Relaxed structures from a DFT study of Mn substituting for Si at the coincidence interface of C54 TiSi2(001) with Ti-terminated TiN(111)

They can include metastable forms and reference structures, such as a clean host or a free molecule. Learned potentials proposed many of the starting structures, and made any amorphous part.

A slab (MnN57Si83Ti118, net moment 7.2 μB), relaxed in r2SCAN with the first 59 atoms held:
259
Lattice="11.873 4.1324 0 2.3153 12.3972 0 0 0 33.44" pbc="T T F"
N 5.993 2.881 12.629
N 10.833 10.036 12.637
N 9.554 12.662 12.638
N 11.152 15.067 12.637
N 1.489 0.721 12.671
N 3.136 3.07 12.661
N 10.489 5.062 12.72
N 7.623 5.269 12.656
N 4.684 5.479 12.679
N 1.853 5.725 12.714
N 12.097 7.457 12.729
N 9.222 7.666 12.7
N 6.315 7.886 12.724
N 3.45 8.088 12.681
N 7.937 10.29 12.687
N 5.061 10.464 12.736
N 2.166 10.709 12.698
N 12.441 12.46 12.67
N 6.671 12.865 12.661
Ti 6.109 4.567 13.722
Ti 10.93 11.698 13.731
Ti 4.564 2.109 13.843
Ti 7.717 6.919 13.849
Ti 9.324 9.356 13.83
Ti 5.141 12.143 13.834
Ti 1.655 2.391 13.873
Ti 8.968 4.285 13.901
Ti 3.227 4.673 13.916
Ti 4.81 7.104 13.888
Ti 1.941 7.447 13.91
Ti 12.232 9.164 13.885
Ti 3.497 9.743 13.884
Ti 8.077 11.992 13.892
Ti 2.341 12.381 13.874
Ti 12.467 14.15 13.855
Ti 9.672 14.332 13.866
Ti 10.572 6.721 13.986
Ti 6.492 9.552 13.988
Si 6.182 6.657 16.047
Si 10.833 9.557 16.049
Si 13.532 13.508 16.039
Si 8.488 13.602 16.032
Si 1.203 1.204 16.094
Si 3.486 2.709 16.054
Si 8.522 5.519 16.061
Si 8.543 10.79 16.062
Si 3.856 11.013 16.078
Si 10.798 15.091 16.07
Ti 6.071 3.892 16.218
Si 3.765 5.577 16.19
Si 1.316 6.602 16.196
Ti 10.915 12.4 16.217
Ti 1.279 3.96 16.28
Ti 10.782 3.991 16.3
Ti 3.899 8.213 16.301
Ti 8.494 8.15 16.286
Ti 6.212 12.269 16.264
Si 6.184 9.599 16.443
Si 10.831 6.714 16.457
Ti 4.488 2.155 6.504
Ti 1.608 2.373 6.51
Ti 8.99 4.333 6.506
Ti 6.106 4.551 6.503
Ti 3.222 4.767 6.507
Ti 10.603 6.722 6.513
Ti 7.722 6.941 6.51
Ti 4.84 7.161 6.512
Ti 1.958 7.377 6.51
Ti 12.215 9.114 6.511
Ti 9.335 9.328 6.511
Ti 6.455 9.548 6.514
Ti 3.575 9.77 6.515
Ti 10.95 11.723 6.502
Ti 8.069 11.939 6.505
Ti 5.189 12.158 6.512
Ti 2.312 12.38 6.511
Ti 12.569 14.12 6.505
Ti 9.687 14.336 6.499
N 2.988 1.429 7.669
N 7.487 3.607 7.662
N 4.602 3.824 7.663
N 1.723 4.041 7.671
N 11.983 5.781 7.675
N 9.105 5.998 7.674
N 6.219 6.217 7.67
N 3.337 6.436 7.67
N 10.717 8.386 7.674
N 7.835 8.604 7.674
N 4.955 8.823 7.676
N 2.077 9.044 7.672
N 12.332 10.782 7.669
N 9.449 10.995 7.667
N 6.569 11.213 7.671
N 3.691 11.435 7.677
N 11.066 13.393 7.661
N 8.183 13.608 7.662
N 12.685 15.787 7.67
Ti 1.488 0.704 8.904
Ti 5.984 2.88 8.884
Ti 3.102 3.097 8.897
Ti 10.485 5.057 8.91
Ti 7.602 5.276 8.893
Ti 4.717 5.49 8.892
Ti 1.841 5.707 8.904
Ti 12.099 7.447 8.909
Ti 9.216 7.665 8.908
Ti 6.334 7.882 8.91
Ti 3.455 8.1 8.91
Ti 10.832 10.054 8.895
Ti 7.947 10.27 8.903
Ti 5.069 10.488 8.909
Ti 2.19 10.711 8.903
Ti 12.447 12.45 8.89
Ti 9.565 12.665 8.885
Ti 6.682 12.879 8.895
Ti 11.183 15.062 8.893
N 4.486 2.15 10.164
N 1.604 2.374 10.188
N 8.989 4.336 10.173
N 6.1 4.553 10.16
N 3.214 4.766 10.177
N 10.604 6.72 10.19
N 7.723 6.94 10.186
N 4.831 7.16 10.185
N 1.955 7.378 10.178
N 12.216 9.111 10.184
N 9.33 9.321 10.183
N 6.448 9.542 10.194
N 3.571 9.765 10.191
N 10.947 11.72 10.165
N 8.058 11.936 10.171
N 5.184 12.152 10.183
N 12.565 14.125 10.172
N 9.678 14.332 10.156
N 14.18 16.515 10.19
Ti 7.493 3.609 11.426
Ti 4.593 3.827 11.432
Ti 6.208 6.224 11.443
Ti 12.336 10.777 11.444
Ti 9.438 10.984 11.431
Ti 11.062 13.397 11.428
Ti 8.186 13.605 11.437
Ti 2.983 1.427 11.451
Ti 1.724 4.044 11.482
Ti 11.985 5.787 11.489
Ti 9.107 5.997 11.475
Ti 3.337 6.426 11.472
Ti 10.722 8.378 11.472
Ti 7.82 8.6 11.484
Ti 4.952 8.828 11.498
Ti 2.057 9.044 11.457
Ti 6.563 11.204 11.478
Ti 3.681 11.436 11.461
Ti 12.684 15.79 11.474
Ti 4.929 1.938 18.236
Ti 12.066 14.34 18.239
Si 7.365 3.339 18.29
Si 2.59 3.358 18.337
Si 4.876 4.688 18.305
Ti 7.314 6.076 18.315
Si 2.538 8.795 18.341
Ti 9.694 10.209 18.318
Si 2.576 11.588 18.328
Si 12.12 11.602 18.313
Si 9.619 12.941 18.295
Si 4.856 12.961 18.301
Si 9.642 4.723 18.383
Ti 2.561 6.076 18.39
Ti 12.091 6.056 18.425
Si 4.997 7.46 18.399
Si 9.689 7.475 18.431
Si 7.316 8.816 18.422
Si 12.013 8.819 18.399
Ti 4.9 10.23 18.406
Si 7.357 11.559 18.363
Si 4.986 3.321 20.428
Si 7.243 12.958 20.447
Ti 9.659 14.338 20.443
Si 12.065 15.715 20.45
Si 0.162 0.521 20.512
Ti 2.574 1.941 20.472
Si 2.528 4.682 20.498
Si 7.275 4.664 20.452
Ti 4.929 6.057 20.486
Ti 9.688 6.067 20.527
Si 7.339 7.445 20.503
Si 2.588 7.471 20.503
Si 12.088 7.48 20.512
Si 4.903 8.809 20.503
Si 9.656 8.84 20.52
Ti 2.551 10.203 20.486
Ti 7.312 10.215 20.523
Ti 12.056 10.236 20.501
Si 4.957 11.629 20.5
Si 9.733 11.619 20.477
Si 12.002 12.963 20.452
Si 1.361 2.617 22.605
Si 6.113 2.614 22.556
Ti 3.768 4.004 22.603
Ti 8.514 4.008 22.584
Si 1.404 5.401 22.611
Si 6.17 5.399 22.57
Si 10.929 5.393 22.634
Si 3.713 6.757 22.627
Si 8.479 6.775 22.637
Ti 6.125 8.144 22.616
Ti 10.883 8.147 22.641
Si 3.761 9.511 22.622
Si 8.533 9.527 22.645
Si 6.062 10.89 22.611
Ti 3.719 12.265 22.62
Ti 8.467 12.27 22.599
Ti 13.221 12.275 22.616
Si 6.123 13.667 22.603
Si 10.875 13.659 22.608
Si 13.175 15.022 22.596
Si 10.821 10.873 22.661
Si 1.415 1.273 24.731
Ti 1.396 4.005 24.732
Ti 6.126 4.005 24.687
Si 3.81 5.384 24.745
Si 8.527 5.397 24.718
Si 6.132 6.728 24.714
Si 6.133 9.535 24.735
Si 3.697 10.874 24.739
Si 8.453 13.694 24.712
Si 13.233 13.684 24.725
Si 10.767 15.044 24.728
Si 3.689 2.641 24.771
Ti 10.886 3.994 24.777
Si 1.369 6.733 24.771
Si 10.879 6.754 24.787
Ti 3.74 8.143 24.808
Ti 8.513 8.139 24.822
Si 10.952 9.485 24.831
Si 8.482 10.898 24.752
Ti 6.098 12.273 24.76
Ti 10.858 12.3 24.83
Si 9.58 4.763 26.834
Si 5.13 7.394 26.83
Si 4.82 12.991 26.825
Si 9.471 13.089 26.839
Ti 11.955 14.355 26.823
Ti 4.896 1.962 26.874
Si 2.531 3.405 26.948
Si 7.299 3.398 26.875
Si 4.982 4.639 26.868
Ti 12.079 5.953 26.898
Ti 7.365 6.113 26.859
Ti 2.716 6.164 26.88
Si 9.979 7.533 26.925
Si 2.295 8.88 26.87
Si 7.171 8.908 26.852
Ti 4.906 10.192 26.858
Ti 9.685 10.239 26.871
Si 12.183 11.362 26.928
Si 2.637 11.485 26.861
Si 7.389 11.567 26.875
Mn 12.165 8.82 27.131
